| Formula | Case | Method | B-Si distance at the transition state (a bond that the reaction forms) [Å] | C-Si distance at the transition state (a bond that the reaction forms) [Å] | B-C distance at the transition state (a bond that the reaction breaks) [Å] | Lower bound on the transition state's imaginary frequency [cm-1] |
|---|---|---|---|---|---|---|
| clean adatom-covered Si(111)-(2×2) surface | reaction B(CH3)3(g) → B(CH3)2* + CH3* (dissociative adsorption; B(CH3)2 goes to the Si rest atom and CH3 to the Si adatom) at an adatom and the nearest rest atom (bare Si and bare Si), 1.54 nm² cell | r2SCAN+rVV10 | 2.14 | 2.31 | 1.92 | 584 |